Simulation summary

r2SCAN+U gives a (100)-oriented surface of Sr3Ti2O7 (Pmm2) a VBM depth below vacuum of 3.45 eV.